Simulation summary

## +5%-strained silver (111) surface with adsorbed O atoms
RPA (GPAW) results
O adsorption energy at 1/4 ML coverage: -0.38 eV
adsorption energy of oxygen on increasing the coverage from 1/4 to 1/2 ML: 0.49 eV

## O* on the Pt(111)-supported Mo monolayer
r2SCAN (our DFT code, free layers: 2, k points: 12, layers: 4) results
O adsorption energy at 1/4 ML coverage: -4.39 eV

## oxygen on a +2% strained aluminum (111) surface with a layer of silver just beneath the top atomic layer
the mean of r2SCAN and BEEF-vdW results
O adsorption energy at 1/4 ML coverage: -4.48 eV
adsorption energy of oxygen on increasing the coverage from 1/4 to 1/2 ML: -4.87 eV
O adsorption energy (θ = 1/2 → 1 ML): -5.50 eV
work-function change Δφ at 1/4 monolayer: -0.15 eV
out-of-plane O vibration frequency at 1/4 monolayer: 382 cm-1
energy to exchange the top two layers with adsorbed oxygen: 2.1 eV atom⁻¹

## atomic oxygen on the W monolayer supported on Ru(0001) at a strain of +1%
RPA (VASP, free layers: 2, k points: 16, layers: 4) results
O adsorption energy at 1/4 ML coverage: -4.18 eV

## atomic oxygen on the Ru monolayer supported on Re(0001) at a strain of +1.5%
r2SCAN (our DFT code, free layers: 2, k points: 12, layers: 4) results
O adsorption energy at 1/4 ML coverage: -3.17 eV

## atomic oxygen on the Cu–Cu–Ni(111) surface strained by +4%
the mean of r2SCAN and BEEF-vdW results
O adsorption energy at 1/4 ML coverage: -1.66 eV
adsorption energy of oxygen on increasing the coverage from 1/4 to 1/2 ML: -0.32 eV
O adsorption energy (θ = 1/2 → 1 ML): 1.10 eV
energy to exchange the top two layers with adsorbed oxygen: 0.00 eV atom⁻¹

## oxygen on Zn(0001)
r2SCAN (our DFT code, four layers) results
O adsorption energy at 1/4 ML coverage: -1.87 eV
adsorption energy of oxygen on increasing the coverage from 1/4 to 1/2 ML: -1.52 eV

## oxygen on a monolayer of Al on Os on Ir(111)
PET-MAD (a learned potential) results
O adsorption energy at 1/4 ML coverage: -5.42 eV
adsorption energy of oxygen on increasing the coverage from 1/4 to 1/2 ML: -5.43 eV
O adsorption energy (θ = 1/2 → 1 ML): -6.07 eV
out-of-plane O vibration frequency at 1/4 monolayer: 486 cm-1